Compound & Symmetry & Case & Method & Remark & Result \\
\hline
(1 0 0)-oriented SnAg$_2$ surface & I4/mmm, tetragonal & 7.3 Å thick layer & r2SCAN+SOC & - & electronic DOS in a window of about ±0.2 eV centered on the Fermi energy 0.386 states/eV per atom \\
Mg$_3$CaBa$_2$ & P4/mmm, tetragonal & La$_{\mathrm{Ca}}$ center, 1/4 substitution & HISS & - & electronic DOS in a window of about ±0.4 eV centered on the Fermi energy 0.782 states/eV per atom \\
GeSiC$_3$ & Cm, monoclinic & neutral V$_{\mathrm{C}}$ center (next to 3 C), 50 atoms/cell & HSE & - & electronic DOS in a window of about ±0.4 eV centered on the Fermi energy 0.106 states/eV per atom \\
(1 0 0)-oriented Cu$_3$Ag$_4$ surface & I4mm, tetragonal & 5.6 Å thick layer & HISS & doubtful: the cells may differ in a second way, such as a distortion that only some of them made, so their differences needn't come from the stated change & electron work function 4.3 eV \\
(0 1 0)-oriented MnCoS$_3$ surface & P2$_1$/m, monoclinic & 8.2 Å thick layer & HSE & - & net magnetization 0.7 μB/atom \\
Cu$_2$Yb & P6$_3$/mmc, hexagonal & Au$_{\mathrm{Cu}}$ center (site 2 of 2), x_Au = 12.5% & r²SCAN & doubtful & unit cell dimension c 8.490 Å; ⟨d⟩ from the doped site to its 6 NNs 2.657 Å; volumetric strain based on volume per atom 3.540 % \\
Pu3Al & P4mm & - & SOGGA & - & electronic DOS in a window of about ±0.4 eV centered on the Fermi energy 2.461 states/eV per atom; largest on-site spin moment 3.905 μB \\
CuAuRh$_2$Mg$_4$ & R-3m, rhombohedral & neutral V$_{\mathrm{Au}}$ center, 32-atom cell, chemical potentials of the pure elements & GGA-PBEsol & - & E$_{form}$ 1.5 eV \\
ordered Ba$_{0.75}$Ca$_{0.25}$F$_2$ & I4/mmm, tetragonal & - & GAM & - & calculated max. energy gap near E$_F$ 6.221 eV; calculated energy gap between occupied and unoccupied states 6.221 eV \\
(1 1 0)-oriented B2 GaRh surface & - & 4.2 Å thick layer & GGA-PBEsol & - & electron work function 4.9 eV \\
Al$_3$PtCa$_2$ & P6$_3$/mmc, hexagonal & neutral V$_{\mathrm{Ca}}$ center, 36-atom cell, chemical potentials of the pure elements & PET-OMAD-S (machine-learned potential) & - & E$_{form}$ 2.0 eV \\
(1 0 0)-oriented Ni$_3$PtFe$_3$ surface & I4mm, tetragonal & 5.1 Å thick layer & HSE & doubtful: the cells may differ in a second way, such as a distortion that only some of them made, so their differences needn't come from the stated change & electronic DOS in a window of about ±0.2 eV centered on the Fermi energy 0.319 states/eV per atom; electron spin polarization in an energy window around E$_F$ -23.51 % \\